Compound; Space group; Case; Functional; Remark; Result
triclinic C4Mo2NbTi; P-1; neutral Nb vacancy (V_Nb), 32-atom supercell; HSE06; -; density of states within about 0.4 eV of the Fermi level 0.255 states/eV per atom
hexagonal Al3Mg2Ni; P63/mmc; neutral Mg vacancy (V_Mg), 36-atom supercell; PBEsol; -; density of states within about 0.4 eV of the Fermi level 0.344 states/eV per atom
rhombohedral As8Se3; R-3m; substitutional S impurity at the Se site (S_Se) (6-fold site), 1 of 12 replaced; r²SCAN; -; density of states within about 0.4 eV of the Fermi level 0.102 states/eV per atom
rhombohedral Ge3PS4Y8; R-3m; neutral S-on-Ge antisite (S_Ge), 32-atom supercell; PBEsol; -; density of states within about 0.4 eV of the Fermi level 0.274 states/eV per atom
rhombohedral Li4Pt3Si; R32; substitutional Al impurity at the Si site (Al_Si), 1 of 4 replaced; r²SCAN; -; density of states within about 0.4 eV of the Fermi level 0.241 states/eV per atom
cubic Bi2Pd; Pa-3; neutral Pd-on-Bi antisite (Pd_Bi), 24-atom supercell; r²SCAN; -; density of states within about 0.4 eV of the Fermi level 0.482 states/eV per atom
orthorhombic Ga2Pd2PtRh; Pmc21; -; r²SCAN+SOC; -; density of states within about 0.4 eV of the Fermi level 0.457 states/eV per atom
Cu2Al3; P-3m1; Li substituting for Al (6-fold site), 1 in 18; LDA; -; density of states within about 0.4 eV of the Fermi level 0.254 states/eV per atom
monoclinic Te3Zr; P21/m; -; HSE06+D3(BJ); -; density of states within about 0.4 eV of the Fermi level 0.225 states/eV per atom
tetragonal PtRh2Sc3; P4/mmm; substitutional Ti impurity at the Sc site (Ti_Sc) (next to 4 Pt and 4 Rh), 16.7% Ti doping; HSE06; -; density of states within about 0.4 eV of the Fermi level 0.483 states/eV per atom
cubic Mg2NSr6; Fm-3m; neutral Sr-on-Mg antisite (Sr_Mg), 36-atom supercell; HSEsol; -; density of states within about 0.4 eV of the Fermi level 0.775 states/eV per atom
yuanjiangite (AuSn); -; substitutional Y impurity at the Sn site (Y_Sn), 12.5% Y doping; HISS; -; density of states within about 0.4 eV of the Fermi level 0.298 states/eV per atom
Mg2Pd4In3; P-3m1; neutral In vacancy (14-fold site), 36-atom cell; PBEsol; -; density of states within about 0.4 eV of the Fermi level 0.365 states/eV per atom
Zr6SiSb2; P31m; neutral Si-on-Sb antisite, 27-atom cell; r²SCAN; doubtful: the average over energy may be far from the value at the Fermi level itself, and can even change the other way; density of states within about 0.4 eV of the Fermi level 0.437 states/eV per atom
tetragonal Mg4Pd2Sr; P42/mnm; substitutional Ni impurity at the Pd site (Ni_Pd), 1 of 8 replaced; optPBE-vdW; -; density of states within about 0.4 eV of the Fermi level 0.440 states/eV per atom
YHfZn6; P-6m2; -; LDA; -; density of states within about 0.4 eV of the Fermi level 0.428 states/eV per atom
monoclinic IrSn4; C2/m; -; vdW-DF-cx; -; density of states within about 0.4 eV of the Fermi level 0.371 states/eV per atom
trigonal Hf2S2Se4Ti; P-3m1; -; rev-vdW-DF2; -; density of states within about 0.4 eV of the Fermi level 0.287 states/eV per atom
rhombohedral AuCu2GaSc4; R-3m; substitutional Pt impurity at the Au site (Pt_Au), 1 of 4 replaced; HSE06; -; density of states within about 0.4 eV of the Fermi level 0.506 states/eV per atom
La6NbO12; R-3; -; r²SCAN+D3(BJ)-ATM; -; density of states within about 0.4 eV of the Fermi level 0.852 states/eV per atom
tetragonal Si3Yb; I4/mmm; -; LDA; -; density of states within about 0.4 eV of the Fermi level 0.337 states/eV per atom
pyrite-type O2Ru; -; substitutional Bi impurity at the Ru site (Bi_Ru), 12.5% Bi doping; WC; -; density of states within about 0.4 eV of the Fermi level 0.589 states/eV per atom
MoAl4; Cm; Ag substituting for Mo (11-fold site), 1 in 6; HSE06; -; density of states within about 0.4 eV of the Fermi level 0.175 states/eV per atom
tetragonal Ag3PdSr2Zn4; P-4m2; substitutional Hg impurity at the Zn site (Hg_Zn) (site 1 of 3), 12.5% Hg doping; HSE06; -; density of states within about 0.4 eV of the Fermi level 0.387 states/eV per atom
orthorhombic Ba2F5; Ibam; substitutional Cl impurity at the F site (Cl_F) (site 2 of 3), 10% Cl doping; PBEsol; -; density of states within about 0.4 eV of the Fermi level 0.324 states/eV per atom
monoclinic Ca3Pt4Si2; C2/m; -; HSE06; -; density of states within about 0.4 eV of the Fermi level 0.388 states/eV per atom
orthorhombic C2ScTa; Pmmn; substitutional B impurity at the C site (B_C) (next to 2 Sc and 4 Ta), 12.5% B doping; r²SCAN; -; density of states within about 0.4 eV of the Fermi level 0.213 states/eV per atom
tetragonal Ga3InMg4Sr2; P-4m2; -; LDA; -; density of states within about 0.4 eV of the Fermi level 0.519 states/eV per atom
ZrIr2In; I4/mmm; Sn substituting for In, 1 in 8; HSE06; -; density of states within about 0.4 eV of the Fermi level 0.199 states/eV per atom
trigonal Co2Fe3Ni3; P3m1; -; optB86b-vdW; -; "density of states within about 0.4 eV of the Fermi level 1.333 states/eV per atom; spin polarisation near the Fermi level -22.08 %; largest spin moment on one atom 2.308 μB"
Ti3CrAl2C2; P3m1; -; r²SCAN; -; density of states within about 0.4 eV of the Fermi level 0.468 states/eV per atom
hexagonal Ga2Hf6Pd; P-62m; neutral interstitial Ar atom (Ar_i), 27-atom supercell; TASK; -; density of states within about 0.4 eV of the Fermi level 0.600 states/eV per atom